Calculated properties

At the DFT-HSE06 level, Ag2MgSiS4 (I-42m, #121) shows a computed E_gap of 2.64 eV.
At the r²SCAN+U level, Mo7(PO4)6 (P-1) shows a mean atomic volume of 12.4 Å³ per atom.
At the DFT-r2SCAN level, the Sm4Re3Al5(010) surface (P21, #4) shows a surface energy of 1.45 J/m2.
According to DFT-r2SCAN, KPaHf2N4 (R3m, #160) has a compression modulus of 147 GPa.
At the r²SCAN+U level, Cu3Al4O8 (P-1, #2) shows a largest atomic magnetic moment of 0.70 μ_B, a net magnetization of 0.00 T and a magnetic energy difference ΔE = E_other − E_FM (lowest-energy other order) of -0.9 meV per magnetic atom.
At the DFT-r2SCAN level, Ti5N4 (P-1) shows a mean atomic volume of 10.5 Å³ per atom.
According to DFT-HSE06, GeSi7 (R-3m) has a computed smallest direct gap of 1.07 eV and a computed band gap in the presence of spin-orbit coupling of 1.04 eV.
At the r²SCAN+D3 level, Nb2Sb3S4 (P21/m, #11) shows a mass density of 5.57 g cm⁻³, an energy relative to competing phases of 35 meV atom⁻¹ and a DOS at the Fermi level of 0.35 per eV per atom.
According to DFT-r2SCAN, the Os2Ga5Si(201) surface (Cmm2, #35) has a surface energy of 1.28 J/m2.
According to DFT-r2SCAN, cadmium silicon diphosphide (Pca21, #29) has a mass density of 3.96 g cm⁻³, an energy relative to competing phases of -111 meV atom⁻¹ and an energy of cohesion of 3.42 eV atom⁻¹. As measured, CdSiP2 (chalcopyrite, I-42d) has a density of 4 g/cm³.
According to r²SCAN+U, Ca12Cr11TaO48 (C222, #21) has a ΔH_f of -2.48 eV atom⁻¹.
According to DFT-r2SCAN, Mn13Si2 (P-1, #2) has a ΔH_f of -0.07 eV atom⁻¹.